DFT-PBE predicts that the (10-10) surface of PtFe in R-3m (5.5 Å film) has a mean NN distance of 2.575 Å, a vertical distance between the film's topmost and bottommost nuclei of 4.700 Å and a minimum nearest-neighbour distance of 2.496 Å.
DFT-PBE predicts that the (101̄0) facet of hexagonal MnSb (d_slab = 7.1 Å) has a mean NN distance of 2.700 Å, a vertical distance between the film's topmost and bottommost nuclei of 5.923 Å and a minimum nearest-neighbour distance of 2.676 Å.
rev-vdW-DF2 predicts that a 2D sheet of HfPtS₂Te₂ in Pm, #6 (1-layer slab) has a mean NN distance of 2.539 Å, a thickness between the outermost atoms of 3.463 Å, a lattice parameter along the a axis of 3.723 Å and a lattice parameter b of 6.214 Å.
PBE+D3(BJ) gives a 2D sheet of α-V₂O₅ (1-layer slab) a mean NN distance of 1.698 Å, a thickness between the outermost atoms of 4.389 Å, a lattice parameter along the a axis of 3.579 Å and a lattice parameter b of 11.33 Å.
DFT-PBEsol predicts that the (0 1 0) facet of TiSi in Cmmm, #65 (d_slab = 8.3 Å) has a mean NN distance of 2.617 Å, a vertical distance between the film's topmost and bottommost nuclei of 6.149 Å and a minimum nearest-neighbour distance of 2.616 Å.
rVV10 gives a 2D sheet of SnGeSe₂ in Pmc2₁, #26 (5-layer slab) a mean NN distance of 2.681 Å, a thickness between the outermost atoms of 25.90 Å and a mean interlayer distance of 5.765 Å.
DFT-PBE predicts that the (10-10) surface of δ-Ni2Al3 in P-3m1 (3.5 Å film) has a mean NN distance of 2.398 Å, a vertical distance between the film's topmost and bottommost nuclei of 2.264 Å and a minimum nearest-neighbour distance of 2.395 Å.
DFT-PBEsol predicts that the (0 0 1) facet of CoB in Pnma, #62 (d_slab = 3.9 Å) has a mean NN distance of 1.861 Å, a vertical distance between the film's topmost and bottommost nuclei of 2.668 Å and a minimum nearest-neighbour distance of 1.739 Å.
DFT (r2SCAN) predicts that the (1 1 0) facet of WSnTe₄ in Imma, #74 (d_slab = 8.4 Å) has a mean NN distance of 2.702 Å, a vertical distance between the film's topmost and bottommost nuclei of 6.102 Å and a minimum nearest-neighbour distance of 2.582 Å.
DFT-PBE predicts that the (1 0 0) facet of YNbO₄ in P2₁, #4 (d_slab = 5.2 Å) has a mean NN distance of 1.980 Å, a vertical distance between the film's topmost and bottommost nuclei of 4.308 Å and a minimum nearest-neighbour distance of 1.822 Å.
DFT-PBEsol gives the (112̄0) facet of LiPd in P6̄m2, #187 (d_slab = 9.6 Å) a mean NN distance of 2.575 Å, a vertical distance between the film's topmost and bottommost nuclei of 8.852 Å and a minimum nearest-neighbour distance of 2.487 Å.
DFT-PBE predicts that the (1 0 0) facet of theta-Al₂O₃ (d_slab = 11.6 Å) has a mean NN distance of 1.807 Å, a vertical distance between the film's topmost and bottommost nuclei of 9.749 Å and a minimum nearest-neighbour distance of 1.770 Å.